Calculated properties

IrFe3Sc2 in R-3m
functional: r²SCAN
net magnetization: 1.10 μB/atom